Calculated properties

When CaSn₂F₆ in P1̄ is calculated with HSE, the calculated E_g is 4.30 eV.
We ran r²SCAN+rVV10 on KTlGa₂I₄ in P2/m and found that its calculated E_g is 2.05 eV.
We ran r²SCAN on HfZrTiNi₄As₄ in Pm and found that its calculated E_g is 0.00 eV.
We ran HSE on Na₂Co₂F₇ in C2/m and found that its calculated E_g is 1.55 eV.